Simulation summary

- clean Si(100)-p(2×2) with buckled dimers, one impact of a neutral 50 eV Ar atom, incident at 30° from the normal, on a line that passes 0.69 Å from Si at the top and 1.27 Å from Si 1.4 Å below the top, slab at 0 K, at the moment of the greatest force on the projectile: r2SCAN+rVV10 on r2SCAN geometries (remark: not checked against measurements; one trajectory, not a mean) PE vs. resting slab + distant projectile 16.95 eV
- 4H-silicon carbide, Pd incorporated on the Si sublattice, 4H polytype, charge -1, spin 3/2, on the hexagonal site of Si, about C3v symmetry, nucleus: C with 4 Si at 1.88 to 1.89 Å, 4.77 Å from the atom with the most spin, mean of 3 alike: DFT-HSE06 smallest-magnitude principal value of the ¹³C hyperfine tensor 4.37 MHz, middle principal component of the carbon-13 HFC tensor (ordered by magnitude) 4.45 MHz, largest-magnitude principal component of the carbon-13 HFC tensor 7.22 MHz, core-polarization contribution to the ¹³C isotropic hyperfine coupling constant -0.80 MHz